r²SCAN predicts that polar orthorhombic (Pca21) HfO2 with La on 12.5% of the cation sites and F on 6.25% of the anion sites (stress-free, one quasi-random Hf28La4O60F4 cell) (remark: not checked against measurements) has a Hill bulk modulus of 197 GPa and a Hill shear modulus of 95 GPa.

RPBE//r²SCAN+rVV10 predicts that the etch reaction SrF2(s) + 2 Hdmae(g) → Sr(dmae)2(g) + 2 HF(g) (dmae = 2-dimethylaminoethoxide) of solid SrF2 [Fm-3m] (remark: only r2SCAN+rVV10 has a lab check's verdict) has an overall reaction energy per atom removed of 4.43 eV.

rev-vdW-DF2 with spin-orbit coupling predicts that the ZrS2(1L)/Al2Se3(1L) stack (polar Al2Se3, α-In2Se3 prototype) (commensurate 1×1 on 1×1 cell with the polar layer strained, its dipole moment away from ZrS2, contact on its octahedrally coordinated side) (remark: not checked against measurements) has a valence band maximum relative to the vacuum above (at Γ) of -6.351 eV, a share of the valence band maximum on layer 1 from the bottom of 97 %, a share of the valence band maximum on layer 2 from the bottom of 3 %, a conduction band minimum relative to the vacuum above (at M) of -5.517 eV, a share of the conduction band minimum on layer 1 from the bottom of 3 % and a share of the conduction band minimum on layer 2 from the bottom of 97 %.

rev-vdW-DF2//r²SCAN+rVV10 predicts that GaMe3 adsorbed on bare monoclinic WO3(001) (coverage 0.92 per nm², intact) (remark: not checked against measurements; at best metastable, as a reacted form is lower in r2SCAN+rVV10) has an adsorption energy (negative if bound) of -0.68 eV.

r²SCAN predicts that a Ga atom (bonded to 4 O; 3.25 Å from the defect) at interstitial H (charge +1; as a hydroxyl; nearest metals Ga at 2.4 Å, Ga at 2.7 Å, Ga at 3.1 Å, Ga at 3.3 Å and Ga at 3.3 Å) in Ga2O3 in the amorphous state (remark: such values missed their lab check; a learned potential made the glass) has a quadrupole coupling C_Q of ⁷¹Ga of 25.3 MHz and a field-gradient asymmetry η of 0.34.

HISS predicts that a carbon-on-aluminum substitution next to an oxygen-site vacancy in alpha-Al2O3 [R-3c] (net spin moment: 2 μB for charge -1, 1 μB for charge -2) (remark: the same atoms are lower as another defect; it has rearranged away from the named sites; such values missed their lab check) has a vertical emission energy if radiative (electron capture at charge -1) of 2.23 eV, a vertical photoionization energy (electron release from charge -2) of 6.03 eV, a vertical emission energy if radiative (hole capture at charge -2) of 3.42 eV and a vertical photoionization energy (hole release from charge -1) of 7.21 eV.

rev-vdW-DF2 gives Zr_Mo–H_ad complex in free-standing monolayer 2H-MoSe2 (remark: depends on the cell's size; the same atoms are lower as another defect; such values missed their lab check) a transition level above valence band (+1/0) of -0.23 eV, a transition level below conduction band (+1/0) of 1.73 eV and a transition level relative to the vacuum level (+1/0) of -5.77 eV.

r²SCAN+rVV10 predicts that a parallel bilayer of CdI2-type ZnBr2 in AbC BcA stacking (registry given bottom first, anions in caps) has an interlayer spacing between the facing atomic planes of 3.304 Å and an interlayer breathing mode of rigid layers of 28.1 cm-1.

transition-state theory on r²SCAN+rVV10 predicts that the reaction Nb-O + NH3 → Nb-NH2 + H-O of one molecule with one Nb-O bond in Nb2O5 in the amorphous state (attack on Nb bonded to 5 O, cleaving one 1.86 Å bond to O that bridges 2 Nb at 110°, site chosen for low product energy) (remark: not checked against measurements; a learned potential made the glass; other bonds change too; the search is unsure in glasses with a metal; the attacked bond doesn't fully break; counted from a lower form of the glass; no tunnelling or back reaction) has a log10 of the rate per bond in s⁻¹ (in equilibrium with the gas at 1 bar, 400 °C) of 3.3 and a log10 of the rate per bond in s⁻¹ (in equilibrium with the gas at 1 bar, 900 °C) of 3.9.

RPBE on r²SCAN geometries predicts that a zirconium-on-molybdenum substitution in Mo3Si [Pm-3n] (element-rich limits at μi = μi(pure element) or where a vacancy formation energy reaches zero, other compounds neglected) (remark: not checked against measurements) has a solution energy (Mo-rich, Zr from bulk Zr) of -0.04 eV and a solution energy (Si-rich, Zr from bulk Zr) of -0.45 eV.

harmonic transition-state theory on RPBE//rev-vdW-DF2 predicts that the reaction Ru(CH2CHCHCH2)(CO)3* → Ru(CH2CHCHCH2)(CO)2* + CO* on Ru(0001) precovered with 10.1 H per nm² (1.59 nm² cell) (remark: a ligand is bound by another atom than usual; the search may have missed a lower arrangement of the layer; may be too fast, as any rise to the separated fragments isn't counted) has a log10 of the forward rate constant in s⁻¹ (200 °C) of 10.1, a log10 of the forward rate constant in s⁻¹ (300 °C) of 10.6 and a log10 of the forward rate constant in s⁻¹ (400 °C) of 11.0.

PBEsol + Landauer transport gives Co substituting for Ru at the Σ5 (210)[001] symmetric tilt grain boundary in CsCl-type RuAl (2.51 solute atoms per nm²) (remark: the same calculation in r2SCAN missed its lab check on pure metals' clean boundaries; the functionals differ widely on the added resistance; what a magnetic solute adds depends strongly on the functional; may not be converged; its magnetic state is unsure) a specific resistance of one spin channel alone (spin up) of 3.78 fΩ m² and a specific resistance of one spin channel alone (spin down) of 3.81 fΩ m².

r²SCAN predicts that a hydrogen-on-arsenic substitution in Al8SbAs7 [F-43m] (ordered alloy, 24g site, 4 Al neighbours at a mean 2.47 Å) has a distance from the H atom to its nearest neighbour, Al (charge +2) of 1.84 Å, a displacement of the H atom from the lattice site (charge +2) of 1.13 Å, a distance from the H atom to its nearest neighbour, Al (charge 0) of 1.89 Å, a displacement of the H atom from the lattice site (charge 0) of 1.33 Å, a distance from the H atom to its nearest neighbour, Al (charge -1) of 1.62 Å and a displacement of the H atom from the lattice site (charge -1) of 1.23 Å.

optB86b-vdW on r²SCAN geometries predicts that vacancy-mediated migration of iridium in AlTi2C [P6_3/mmc] (on the Al sublattice, in a pair with one Al vacancy) (remark: not checked against measurements; activation energies built on it missed their lab check) has a migration barrier (within the (001) plane) of 0.89 eV and a top of the highest hop in which the guest moves (above the lowest guest-vacancy pair) of 0.41 eV.

RPBE on rescaled r²SCAN geometries gives the bound vacancy–boron pair in Zr [P6_3/mmc] (nearest neighbors of B: 6 Zr) (remark: not checked against measurements; a site further from the vacancy may bind it more) a binding energy of interstitial B to the vacancy (positive if they attract, without zero-point energy) of -0.03 eV and a binding energy of interstitial B to the vacancy (positive if they attract, with zero-point energy from r2SCAN) of -0.03 eV.

PBE0-D3(BJ)/SMD//B3LYP-D4 with 12 explicit outer waters gives the aqueous-phase ligand exchange between [RuO(OH)4] and H3PO4 yielding [RuO2(H2PO4)(OH)(H2O)] + H2O (ligand, in any protonation state: phosphate) (remark: not checked against measurements, and ωB97M-V/SMD's mean absolute error on binding constants is 2.5 log units; a structure keeps a stray imaginary mode; a closed shell was kept, though an open one is lower) a log10 of the equilibrium constant at 25 °C of -0.6.

r²SCAN-D4//ωB97X-D3(BJ) gives the gas-phase ion-pair formation e⁻ + Pt(OH)(hfac) → Pt(OH)⁺ + hfac⁻ + e⁻ (hfac: hexafluoroacetylacetonato) (remark: not checked against measurements) a thermochemical threshold energy at 0 K of 9.00 eV.

PBEsol at r²SCAN's lattice predicts that a zinc-site vacancy next to an interstitial hydrogen atom in ZnSe (charge -1, C3v symmetry, local vibrational mode: the highest of 2, mainly a stretch of Se-H) has a harmonic wavenumber (64-site cell, one k-point) of 2099 cm-1.

rev-vdW-DF2 predicts that the band of the symmetric Si-Cl stretch of Cl bonded to Si (mixed with the Si-Si stretch of Si bonded to three Cl and Si; the highest in wavenumber of 3 such; one mode per cell) at the reacting site before the step O-H* + O-Si(SiCl3)Cl2* → (O)2Si(SiCl3)Cl* + HCl (earlier: Si2Cl6 binds at O-H and loses Cl as HCl; SiCl3 = trichlorosilyl) on OH-terminated amorphous InGaZnO4 (6.9 OH nm⁻²) (lateral cell size 1.2 nm²) (remark: such values missed their lab check in r2SCAN+rVV10; one small patch, and a learned potential made the glass) has a harmonic wavenumber of 586 cm-1.

harmonic transition-state theory on rev-vdW-DF2 gives the reaction Ni(cyclo[C(CHCH3)CHCHCHCH])* → Ni* + cyclo[C(CHCH3)CHCHCHCH]* on Ni/Si-terminated NiSi(010) (axes b < a < c) (remark: this method missed its lab check on barriers; a bond is so stretched that an adsorbate may be little more than its pieces; the barrier may be far too high, as the path may not begin at the reactant's lowest pose; the path may not begin at the reactant's pose) a log10 of the forward rate constant in s⁻¹ (200 °C) of 3.1, a log10 of the forward rate constant in s⁻¹ (300 °C) of 4.7 and a log10 of the forward rate constant in s⁻¹ (400 °C) of 5.9.

PBEsol on HSE06 geometries predicts that Hf on Ga's site with added H (charge +2; 2.3 Å into the amorphous InGaZnO4 from the interface; nearest its centre are O at 1.1 Å, H at 1.4 Å and Hf at 1.4 Å) in a stack of amorphous InGaZnO4 capped with amorphous HfO2 (remark: atoms' shifts narrowly missed their lab check; one small model of the interface; includes a wider rearrangement of the stack) has an initial-state O 1s binding-energy shift caused by the defect (one atom 3.6 Å from the defect's centre) of 0.45 eV, an initial-state O 1s binding-energy shift caused by the defect (one atom 3.7 Å from the defect's centre) of 0.35 eV, an initial-state O 1s binding-energy shift caused by the defect (one atom 3.8 Å from the defect's centre) of 0.27 eV, an initial-state Hf 4f binding-energy shift caused by the defect (one atom 3.8 Å from the defect's centre) of 0.16 eV and an initial-state Ga 2p binding-energy shift caused by the defect (one atom 4.4 Å from the defect's centre) of 0.43 eV.

HSE06 ΔSCF on r²SCAN+rVV10 geometries predicts that a surface Ga atom (bonded to 3 As, and to N of the adsorbate; 0.2 Å below the adsorbate-free surface's top heavy atom; one of 2 alike) beside intact adsorbed Sn(NMe2)4 on bare GaAs(110) (coverage 0.74 per nm²) (remark: its lab check passed, but had no case like this; partly dissociated, with a bond stretched by over 18%; its calibration, in a metal, may not carry over) has a core-level Ga 2p3/2 binding energy (from the vacuum level of the adsorbate-free surface, calibrated to one measured line) of 1121.78 eV.

PBEsol ΔSCF on r²SCAN+rVV10 geometries predicts that a C atom (bonded to H and 2 C, and to Ta of the surface; one of 2 alike) of intact adsorbed HfCp(NMe2)3 on clean Ta(110) (surface concentration Γ = 0.81 nm⁻²) (remark: not checked against measurements; partly dissociated, with a bond stretched by over 18%) has a core-level C 1s binding-energy shift (relative to C bonded to H, 2 C and Hf in gaseous HfCp(NMe2)3, after adding the adsorbate-free surface's work function) of -0.35 eV.

B3LYP-D4/C-PCM predicts that the second intermediate in the aqueous cleavage of the Si-O bond of Si(OSiH3)2(OH)-OH (a cluster model of SiO2) by F⁻ with NH4⁺ (3 further explicit waters, etchant at 1 mol/L, its parts already together, associative path; at this point: adduct) has a Si-O distance (bond to the leaving group) of 1.662 Å, a Si-F distance (new bond) of 1.721 Å and an angle between the new bond and the bond to the leaving group of 92 degrees.